## monoclinic Pd₅Ag₇ (C2/m)
r²SCAN results
CIELAB lightness: 80
a* value: 0.00
b* (CIELAB color): 4
C* (CIELAB color): 4

## monoclinic Cs₃MoBr₆ (P2₁/c)
r2SCAN+U+rVV10 results
energy above the convex hull: 43 meV/atom
crystallographic density Dx: 4.08 g/cm3

## monoclinic Cs₂Ce₂YS₆ (C2/m)
r2SCAN+rVV10 results
magnetization: 0.033 T
degree of spin polarisation at the Fermi energy: 100 %

## monoclinic C₆H₁₆Cl₄CoN₂ (C2/c)
r2SCAN+rVV10 results
number of 2p electrons per carbon atom in filled states: 2.9
mean energy of the filled carbon 2p states measured from the valence band edge: -5.94 eV
number of 3p electrons per chlorine atom in filled states: 5.6
mean energy of the filled chlorine 3p states measured from the valence band edge: -2.63 eV

## Zr3Pd4Sb4 (Pm)
r²SCAN results
N_4d(EF) of Zr in states/(eV·Zr atom): 0.40
N_4d(EF) of Pd in states/(eV·Pd atom): 0.096
N_5s(EF) of Sb in states/(eV·Sb atom): 0.008
N_5p(EF) of Sb in states/(eV·Sb atom): 0.10

## rhombohedral YbZrAs₂ (R-3m)
r²SCAN results
plasma frequency ωp: 2.10 eV
root-mean-square Fermi velocity: 3.25 ×10⁵ m/s
figure of merit ρ0λ: 38.3 ×10⁻¹⁶ Ω m²
minimum plasma energy ħω_p: 2.07 eV
max. plasma freq.: 2.15 eV
ρλ along the most favorable axis: 37.2 ×10⁻¹⁶ Ω m²

## monoclinic V₃SBr₆Cl (Cm)
r2SCAN+U+rVV10 results
absolute value of the nuclear quadrupole coupling constant of chlorine: 5.88 MHz
highest-frequency Cl NQR line: 2.97 MHz

## orthorhombic Ba₃Ag₃InTe₆ (Cmc2₁)
HSE06 results
theoretical band gap: 1.3 eV